Computed values

| formula | space group | case | measured | functional | remark | workfunction [eV] |
|---|---|---|---|---|---|---|
| TaN (tantalum mononitride) | - | (10-10) slab, about 8 Å thick, with Nb for the outermost Ta | - | revPBE | - | 3.52 |
| RuCoSi<sub>2</sub> | - | (100) slab, about 9 Å thick | - | DFT (r2SCAN) | - | 4.41 |
| InP (indium(III) phosphide) | - | (10-10) slab, about 10 Å thick | - | RPBE | - | 5.32 |
| CdSiS3 | P3m1 | sheet, 1 layer | - | PBEsol+D3+SOC | doubtful | 4.98 |
| HfN (hafnium mononitride) | No. 194 | (10-10) facet, 10.8 Å film | HfN (Fm-3m): work function = 3.7 eV | DFT-PBEsol | - | 3.80 |
| NbC | P63/mmc | (11-20) surface, 6.2 Å film | NbC (Fm-3m): work function = 3.8 eV | DFT-PBE | - | 3.98 |
| WMo | No. 65 | (0 1 0) facet, 11.1 Å film | - | DFT-PBEsol | - | 4.71 |
| WMoGeSi<sub>3</sub> | No. 38 | (0 1 0) facet, 4.6 Å film | - | DFT-PBE | - | 4.37 |
| NbReSi | No. 189 | (10-10) facet, 17.9 Å film | - | DFT-PBE | - | 4.44 |
| ZrTiInN | No. 187 | (11-20) facet, 8.0 Å film | - | DFT (r2SCAN) | - | 3.38 |
| CoFe | - | (001) slab, about 8 Å thick ({110} on the underlying cubic axes), with Mn for the outermost Fe | - | DFT-PBEsol | - | 4.85 |
| CsCl-type ruthenium aluminide | - | (1 1 0) facet, 8.4 Å film | - | DFT-PBE | - | 4.66 |
| Li<sub>2</sub>AgSn | No. 216 | (1 1 0) facet, 7.0 Å film | - | DFT-PBEsol | - | 4.03 |
| Mn3Ge | Pm-3m | (111) surface, 6.2 Å film | - | DFT-PBE | - | 4.31 |
| TiVGe<sub>4</sub> | No. 22 | (1 1 0) facet, 6.5 Å film | - | DFT (LDA) | - | 4.42 |
| CoPtCu | P3m1 | (11-20) surface, 6.6 Å film | - | DFT-PBE | - | 4.69 |